rev-vdW-DF2 predicts that the band of the Si-N stretch of NH2 bonded to Si (mixed with the motion of the slab's own bonds; 2 modes per cell) at the reacting site after the step N-H* + RuCp2 → N-Ru(C5H5)* + CpH on (0001) surface of β-Si<sub>3</sub>N<sub>4</sub> bearing 6.0 NH<sub>2</sub> and 6.0 NH per square nanometer (cell covering 1.5 square nanometres) (remark: the product may have lower forms) has an average length of the bonds undergoing the stretching vibration of 1.726 Å.
DFT (PBEsol) predicts that the band of the Si-H stretch of SiH bonded to Ge and two Si (one mode per cell) at the reacting site after the step Ge2H6(g) → Ge2H5* + H* (at the two atoms of one dimer (bare Si and bare Ge)) on otherwise H-passivated Si(001)-(2×1) surface (cell covering 2.4 square nanometres) (remark: the product may have lower forms) has an average length of the bonds undergoing the stretching vibration of 1.507 Å.
r2SCAN+rVV10 predicts that the band of the symmetric Al-C stretch of CH3 bonded to Al (one mode per cell) at the reacting site after the step Hf-O-H* + AlMe3 → Hf-O-AlMe2* + CH4 (earlier: HfCl4 binds at O-H and loses Cl as HCl, then H2O replaces the grafted group's Cl with OH, releasing HCl (three times)) on α-cristobalite SiO2(101) with 4.9 single silanols per nm² (1.6 nm² cell) (remark: the product may have lower forms) has an average length of the bonds undergoing the stretching vibration of 1.964 Å, a k<sub>∥</sub> (Cartesian, interatomic, along the bond) of 11.6 eV/Å² and an assigned motion's contribution to the vibrational band of 73 %.
rev-vdW-DF2 predicts that the band of the antisymmetric C-H stretch of CH3 bonded to Al and Hf (one mode per cell) at the reacting site after the step O-H* + AlMe3 → O-AlMe2* + CH4 on hydroxyl-terminated monoclinic HfO<sub>2</sub>(-111) with 2.3 terminal and 2.3 bridged OH per nm² (cell covering 1.3 square nanometres) (remark: the product may have lower forms) has an average length of the bonds undergoing the stretching vibration of 1.102 Å.
r2SCAN+rVV10 gives the band of the Mo-Cl stretch of Cl bonded to Mo (one mode per cell) at the reacting site after the step MoO2Cl2 → MoO2Cl* + Cl* on bare Ir(111) (1.0 nm² cell) (remark: the product may have lower forms) an average length of the bonds undergoing the stretching vibration of 2.256 Å, a k<sub>∥</sub> (Cartesian, interatomic, along the bond) of 14.6 eV/Å² and an assigned motion's contribution to the vibrational band of 78 %.
DFT (PBEsol) predicts that the band of the Si-H stretch of SiH2 bonded to N and O (the lower in wavenumber of 2 such; one mode per cell) at the reacting site before the step O-SiH2(NHtBu)* + H2O → O-SiH2(OH)* + tBuNH2 (earlier: SiH2(NHtBu)2 binds at O-H and loses NHtBu as tBuNH2) on InGaZnO<sub>4</sub> (amorphous, surface OH: 6.9 nm⁻²) (cell covering 1.2 square nanometres) (remark: one small patch, and a learned potential made the glass) has an average length of the bonds undergoing the stretching vibration of 1.504 Å.